Calculated properties

monoclinic BiGdS$_{3}$ (space group No. 8)
functional: MACE-MPA-0 (machine-learned potential)
G$_{Hill}$: 10.70 GPa
Hill Young's modulus E$_{H}$: 28.39 GPa
largest normal-mode wavenumber at the simulation cell's Brillouin-zone center: 303.6 cm^-1
VRH Poisson's ratio: 0.326
longitudinal sound speed in the polycrystalline material: 2.860 km s⁻¹
transverse wave speed c$_{T}$ in a polycrystalline solid: 1.453 km s⁻¹